First-principles data

We ran RPBE at r2SCAN's lattice on the lanthanum–hydrogen complex (La$_{\mathrm{Hf}}$–H$_{\mathrm{i}}$) in monoclinic HfO$_{2}$ (charge 0, C1 symmetry) and found that its bond length r(H–O) in the defect centre is 0.982 angstrom and its H···O distance from the defect H atom to the nearest acceptor it points toward is 1.904 angstrom.